DFT results

Task: estimate the r2SCAN ΔSCF on r2SCAN+rVV10 geometries result for a C atom (in C12H31MoN4; bonded to 3 H and N; one of 4 alike) of the adsorbed product of the step O-H* + Mo(NtBu)2(NMe2)2 → O-Mo(NtBu)(NHtBu)(NMe2)2* on α-cristobalite SiO2(101) slab with single (Q3) silanols at a coverage of 4.9 nm⁻² (surface concentration Γ = 0.61 nm⁻²) (remark: not checked against measurements; the product may have lower forms).
Answer: core-level C 1s binding-energy shift (relative to C bonded to 3 H and N in gaseous Mo(NtBu)2(NMe2)2) -0.13 eV, initial-state part of the C 1s shift (relative to C bonded to 3 H and N in gaseous Mo(NtBu)2(NMe2)2) 0.63 eV and final-state (screening) part of the C 1s shift (relative to C bonded to 3 H and N in gaseous Mo(NtBu)2(NMe2)2) -0.76 eV

Q: What does r2SCAN give for an O atom (bonded to 2 In and 1 Ga; to 2 In, 1 Ga and 1 Zn without the defect; 2.73 Å from the defect) at an O vacancy (charge +2; the missing O was bonded to 2 In, 1 Ga and 1 Zn; nearest metals In at 2.3 Å, Zn at 2.4 Å, In at 2.5 Å, Ga at 2.8 Å and Zn at 3.3 Å) in glassy InGaZnO4 (remark: not checked against measurements; a learned potential made the glass; without the cell's charged background, about 0.2 eV higher per unit of positive charge; with the core hole its sign may differ)?
A: The initial-state O 1s binding-energy shift (relative to its element's mean in the defect-free film) is 0.22 eV and the initial-state O 1s binding-energy shift (relative to the same atom without the defect) is -0.09 eV.